Computed values

Compound & Theory & VBM of MgSiN$_2$ relative to AlN [eV] & CBM of MgSiN$_2$ relative to AlN [eV] \\
\hline
magnesium silicon nitride (010)/aluminum nitride (11$\bar{2}$0) junction & r²SCAN+rVV10 with HSE06 band edges & -0.134 & -0.191 \\